Simulation summary

Task: estimate the transition-state theory on r2SCAN+rVV10 (no better than guessing on published processes) result for the initial uptake of tricarbonyl(trimethylenemethane)ruthenium with no inhibitor on W(110) bearing 0.5 ML O at threefold hollow sites, (2×1) ordered, versus amorphous SiO₂ terminated by 4.1 OH per nm² (p_precursor = 10 Pa) (remark: this method missed its lab check on sticking probabilities; first steps on ideal surfaces, not a film's selectivity; one patch of a glass that a learned potential made; the limits are for a further step that takes 1 s or no time; the reference surface relaxed to a lower form; the slab has a lower form; this approach missed its lab check on selectivity; uptake on O-covered W is rough).
Answer: lower bound of log₁₀(r_A/r_B) with A = O-covered W and B = SiO₂ at 150 °C 4.8, lower bound of log₁₀(r_A/r_B) with A = O-covered W and B = SiO₂ at 250 °C 1.9, lower bound of log₁₀(r_A/r_B) with A = O-covered W and B = SiO₂ at 350 °C 1.7, upper limit of the decadic logarithm of the O-covered W/SiO₂ uptake rate ratio at 150 °C 7.6, upper limit of the decadic logarithm of the O-covered W/SiO₂ uptake rate ratio at 250 °C 8.7 and upper limit of the decadic logarithm of the O-covered W/SiO₂ uptake rate ratio at 350 °C 10.1